Computed values

We ran ωB97M-V without VV10//ωB97X-D3(BJ) on gaseous GaMe2(OtBu) (name: (tert-butoxo)dimethylgallium) (remark: not checked against measurements) and found that its average static electronic dipole polarizability is 16.1 Å^3.
We ran ωB97M-V without VV10//ωB97X-D3(BJ) on gaseous IrCp(CO)(OH2) (name: aqua(carbonyl)(cyclopentadienyl)iridium) (remark: not checked against measurements) and found that its average static electronic dipole polarizability is 16.8 Å^3.
When gaseous NI2 (name: nitrogen diiodide) is calculated with ωB97M-V without VV10//ωB97X-D3(BJ) (remark: not checked against measurements), the average static electronic dipole polarizability is 12.2 Å^3.
We ran ωB97M-V without VV10//ωB97X-D3(BJ) on gaseous GaOF (name: fluorooxogallium) (remark: not checked against measurements) and found that its average static electronic dipole polarizability is 4.52 Å^3.
We ran ωB97M-V without VV10//ωB97X-D3(BJ) on gaseous Sb(SiMe3)3 (name: tris(trimethylsilyl)antimony) (remark: not checked against measurements) and found that its average static electronic dipole polarizability is 36.0 Å^3.
We ran ωB97M-V without VV10//ωB97X-D3(BJ) on gaseous GaCl2(OSiH3) (name: dichloro(siloxo)gallium) (remark: not checked against measurements) and found that its average static electronic dipole polarizability is 12.3 Å^3.
We ran ωB97M-V without VV10//ωB97X-D3(BJ) on gaseous SiF3(NH3) (name: amminetrifluorosilicon) (remark: not checked against measurements) and found that its average static electronic dipole polarizability is 6.56 Å^3.
We ran ωB97M-V without VV10//ωB97X-D3(BJ) on gaseous SeO2(OH) (name: hydroxodioxoselenium) (remark: not checked against measurements) and found that its average static electronic dipole polarizability is 6.35 Å^3.
When gaseous AsOBr3 (name: tribromooxoarsenic) is calculated with ωB97M-V without VV10//ωB97X-D3(BJ) (remark: not checked against measurements), the average static electronic dipole polarizability is 15.0 Å^3.
We ran ωB97M-V without VV10//ωB97X-D3(BJ) on gaseous MoF2Cl4 (name: tetrachlorodifluoromolybdenum) (remark: not checked against measurements) and found that its average static electronic dipole polarizability is 17.6 Å^3.
We ran ωB97M-V without VV10//ωB97X-D3(BJ) on gaseous ZrMe2 (name: dimethylzirconium) (remark: not checked against measurements; a ground state's spin is unsure) and found that its average static electronic dipole polarizability is 16.7 Å^3.
When gaseous GeF2 (name: difluorogermylene) is calculated with ωB97M-V without VV10//ωB97X-D3(BJ) (remark: not checked against measurements), the average static electronic dipole polarizability is 4.38 Å^3.
We ran ωB97M-V without VV10//ωB97X-D3(BJ) on gaseous Sn(allyl)Me3 (name: (allyl)trimethyltin) (remark: not checked against measurements) and found that its average static electronic dipole polarizability is 17.6 Å^3.
We ran ωB97M-V without VV10//ωB97X-D3(BJ) on gaseous V(O)Me2 (name: dimethyloxovanadium) (remark: not checked against measurements) and found that its average static electronic dipole polarizability is 10.1 Å^3.
We ran ωB97M-V without VV10//ωB97X-D3(BJ) on gaseous LaCl2(OiPr) (name: dichloro(isopropoxo)lanthanum) (remark: not checked against measurements) and found that its average static electronic dipole polarizability is 17.2 Å^3.
We ran ωB97M-V without VV10//ωB97X-D3(BJ) on gaseous SnH3(SiMe3) (name: trihydrido(trimethylsilyl)tin) (remark: not checked against measurements) and found that its average static electronic dipole polarizability is 16.6 Å^3.
We ran ωB97M-V without VV10//ωB97X-D3(BJ) on gaseous GeCl2(NHMe2) (name: dichloro(dimethylamine)germanium) (remark: not checked against measurements) and found that its average static electronic dipole polarizability is 14.7 Å^3.
We ran ωB97M-V without VV10//ωB97X-D3(BJ) on gaseous Li(OAc) (name: (acetato)lithium) (remark: not checked against measurements) and found that its average static electronic dipole polarizability is 5.72 Å^3.
We ran ωB97M-V without VV10//ωB97X-D3(BJ) on gaseous ZnCl(NH2) (name: amidochlorozinc) (remark: not checked against measurements) and found that its average static electronic dipole polarizability is 7.08 Å^3.
We ran ωB97M-V without VV10//ωB97X-D3(BJ) on gaseous RuF5 (name: ruthenium pentafluoride) (remark: not checked against measurements) and found that its average static electronic dipole polarizability is 6.86 Å^3.
When gaseous IrOBr2 (name: dibromooxoiridium) is calculated with ωB97M-V without VV10//ωB97X-D3(BJ) (remark: not checked against measurements), the average static electronic dipole polarizability is 12.8 Å^3.
When gaseous Mo(CO)3(CNMe) (name: tricarbonyl(methyl isocyanide)molybdenum) is calculated with ωB97M-V without VV10//ωB97X-D3(BJ) (remark: not checked against measurements), the average static electronic dipole polarizability is 19.8 Å^3.
When gaseous GeF4(py) (name: tetrafluoro(pyridine)germanium) is calculated with ωB97M-V without VV10//ωB97X-D3(BJ) (remark: not checked against measurements), the average static electronic dipole polarizability is 13.5 Å^3.
We ran ωB97M-V without VV10//ωB97X-D3(BJ) on gaseous SnH3(SH) (name: trihydrido(sulfanyl)tin) (remark: not checked against measurements) and found that its average static electronic dipole polarizability is 9.56 Å^3.
When gaseous Sn(vinyl)4 (name: tetravinyltin) is calculated with ωB97M-V without VV10//ωB97X-D3(BJ) (remark: not checked against measurements), the average static electronic dipole polarizability is 20.5 Å^3.
When gaseous As(NMe2)2 (name: bis(dimethylamido)arsenic) is calculated with ωB97M-V without VV10//ωB97X-D3(BJ) (remark: not checked against measurements), the average static electronic dipole polarizability is 16.0 Å^3.
We ran ωB97M-V without VV10//ωB97X-D3(BJ) on gaseous GaMe2I (name: iododimethylgallium) (remark: not checked against measurements) and found that its average static electronic dipole polarizability is 13.6 Å^3.
When gaseous Ni(CO)3(SMe2) (name: tricarbonyl(dimethyl sulfide)nickel) is calculated with ωB97M-V without VV10//ωB97X-D3(BJ) (remark: not checked against measurements), the average static electronic dipole polarizability is 18.0 Å^3.
We ran ωB97M-V without VV10//ωB97X-D3(BJ) on gaseous MnO2F (name: fluorodioxomanganese) (remark: not checked against measurements; a ground state's spin is unsure) and found that its average static electronic dipole polarizability is 5.60 Å^3.
We ran ωB97M-V without VV10//ωB97X-D3(BJ) on gaseous SnF2(NH2) (name: amidodifluorotin) (remark: not checked against measurements) and found that its average static electronic dipole polarizability is 7.73 Å^3.
When gaseous V(OMe) (name: methoxovanadium) is calculated with ωB97M-V without VV10//ωB97X-D3(BJ) (remark: not checked against measurements), the average static electronic dipole polarizability is 14.5 Å^3.
When gaseous Ga(SMe)3 (name: tris(methanethiolato)gallium) is calculated with ωB97M-V without VV10//ωB97X-D3(BJ) (remark: not checked against measurements), the average static electronic dipole polarizability is 19.8 Å^3.